We ran r2SCAN meta-GGA on rhombohedral KNbO3 in R3m and found that its m_h* along the heaviest direction is 2.03 m_e, its vertical energy spacing from the valence band edge to the next band below is 0.02 eV, its closest approach in energy of the next band to the lowest conduction band in the vicinity of the CBM is 0.00 eV, its minimum energy spacing between the highest and second-highest valence bands near the band edge is 0.02 eV, its energy separation between the CBM and the opposite-spin conduction band edge is 0.00 eV and its energy separation between the VBM and the opposite-spin valence band edge is 0.00 eV.